Calculated properties

Calculations on the reaction O-Ni(iPr-amd)* + N2H4 → O-Ni(NHNH2)* + HiPr-amd (co-reactant's ligand exchange; following O-H* + Ni(iPr-amd)2 → O-Ni(iPr-amd)* + HiPr-amd; the grafted Ni is bonded to one O and one OH of the surface; iPr-amd = N,N'-diisopropylacetamidinato) on α-cristobalite SiO2(101) with 4.9 single silanols per nm² (1.63 nm² cell) with transition-state theory on ωB97M-V//r2SCAN+rVV10 (remark: r2SCAN+rVV10 missed its lab check on barriers; a higher saddle may lie on the way; a spin crossing wasn't calculated; the products lie above the transition state; the reference surface isn't in its lowest form; the reference surface relaxed to a lower form; the surface rearranged as it relaxed) yield a log10 of the rate in s⁻¹ per unoccupied site for gas-phase reactant at 1 Torr crossing the barrier at 200 °C of 0.7, a log10 of the rate in s⁻¹ per unoccupied site for gas-phase reactant at 1 Torr crossing the barrier at 300 °C of 0.8, a log10 of the rate in s⁻¹ per unoccupied site for gas-phase reactant at 1 Torr crossing the barrier at 400 °C of 0.9, a common logarithm of the rate constant in s⁻¹ for the adsorbed reactant to cross the barrier at 100 °C of -0.9, a common logarithm of the rate constant in s⁻¹ for the adsorbed reactant to cross the barrier at 200 °C of 2.0 and a common logarithm of the rate constant in s⁻¹ for the adsorbed reactant to cross the barrier at 300 °C of 3.9.
Calculations on the reaction Si-H* + ZrI4 → Si-ZrI3* + HI (ligand exchange on a hydrogen-ended surface) on Si(100)-(2×1), with one H on each dimer atom (1.18 nm² cell) with transition-state theory on r2SCAN+rVV10 (remark: not checked against measurements) yield a log10 of the gas-surface reaction rate per available site (s⁻¹) at a reactant partial pressure of 1 Torr and 100 °C of -16.3, a log10 of the gas-surface reaction rate per available site (s⁻¹) at a reactant partial pressure of 1 Torr and 200 °C of -12.9, a log10 of the gas-surface reaction rate per available site (s⁻¹) at a reactant partial pressure of 1 Torr and 300 °C of -10.7, a log10 of the gas-surface reaction rate per available site (s⁻¹) at a reactant partial pressure of 1 Torr and 400 °C of -9.1, a lg(k/s⁻¹) for passage over the barrier from the adsorbed state at 100 °C of -9.0 and a lg(k/s⁻¹) for passage over the barrier from the adsorbed state at 200 °C of -4.5.